First-principles data

Ni3NbO6 in P2/c by r2SCAN+U -> E_f -1.77 eV per atom
Cu3ZrO4 in P1 by r2SCAN -> E_f -1.71 eV per atom
Ti4C in R3m by r2SCAN -> E_f -0.42 eV per atom
NiSO4 in Pnma by r2SCAN+U -> E_f -1.51 eV per atom [measured: NiSO4 (Cmcm): formation enthalpy = -873.6 kJ/mol (298 K)]